Task: estimate the HISS result for a •N≡Ga2Al dangling bond with an added F, near the interface of Si₃N₄ on polar-face Al₀.₂₅Ga₀.₇₅N (N-face Al₀.₂₅Ga₀.₇₅N(0001̄)/Si₃N₄, interface no. 2, 1.1 Å on the Al₀.₂₅Ga₀.₇₅N side) (remark: one site in one model; a metastable level in HSE06; a lower structure may be missing; involves a charge at which the stack's own anions bond to each other; the carrier is trapped on other atoms nearby; the same calculation in HSE06 missed its lab check).
Answer: trap energy ET − EV for the +4/+2 transition, with respect to the Al₀.₂₅Ga₀.₇₅N valence band 1.12 eV, trap energy ET − EV for the +2/+1 transition, with respect to the Al₀.₂₅Ga₀.₇₅N valence band 2.20 eV and trap energy ET − EV for the +2/0 transition, with respect to the Al₀.₂₅Ga₀.₇₅N valence band 1.93 eV

Task: estimate the HISS result for a Ga vacancy near the interface of SiO2 on the polar faces of Al0.25Ga0.75N (5.8 Å into the Al0.25Ga0.75N from interface 1, the metal face, (0001), of Al0.25Ga0.75N against SiO2, at a site bonded to 4 N) (remark: one site in one model; the defect moves or rebonds away from this site; not converged with the cell's size; an unsure charge correction; the same calculation in HSE06 missed its lab check).
Answer: trap energy ET − EV for the +4/+3 transition, with respect to the Al₀.₂₅Ga₀.₇₅N valence band 0.74 eV and trap energy ET − EV for the +3/+2 transition, with respect to the Al₀.₂₅Ga₀.₇₅N valence band 1.02 eV

Task: estimate the TASK result for N_O near the Al₂O₃/Al₀.₂₅Ga₀.₇₅N(0001) interface (Al₂O₃/Al₀.₂₅Ga₀.₇₅N interface #2 (N-polar, (0001̄)), 2.9 Å on the amorphous Al₂O₃ side, bonded to 3 Al) (remark: one site in one model; a metastable level in HSE06; not converged with the cell's size; its depth differs with its charge; the same calculation in HSE06 missed its lab check).
Answer: trap energy ET − EV for the +2/+1 transition, with respect to the Al₀.₂₅Ga₀.₇₅N valence band 0.95 eV